{"formula": "Si2H6* dissociation to 2 SiH3* on Mo(110) pre-covered with 7.1 F atoms/nm²", "case": "1.12 nm² cell", "xc": "rev-vdW-DF2", "remark": "not checked against measurements; the layer rearranges into a higher form than its reference, and a lower one may exist; an adsorbate has partly split; an adsorbed state may be short-lived; it may split as it lands", "reaction energy for separately adsorbed reactants and products [eV]": 0.26}
{"formula": "1 ML H on diamond(111), i.e. one H atom per top-layer C atom", "case": "etch step F2(g) → 2 F (near the surface, with no covalent bond to it), with none of the surface's bonds parted, where those two aren't free atoms, but lie 2.0 Å apart as the molecule's anion (the first reaction of F2 near the C-C back bond of (*C)3CH), 0.88 nm² cell", "xc": "RPBE//r2SCAN+rVV10", "remark": "not checked against measurements; a state is metallic, and so sensitive to the k-mesh; the gas has taken charge in one state, which semilocal DFT tends to put too low", "energy of the product state with respect to the non-interacting reactants [eV]": -0.86}